First-principles data

Q: What does DFT (PBEsol) give for Pb₄Mg₂Se₄TeS [Amm2]?
A: The me* is 0.17 m0.

Q: What does SevenNet-0 (machine-learned potential) give for Sn₃GeTe₄ [Pm3̄m]?
A: The mean atomic volume is 31.5 Å³/atom.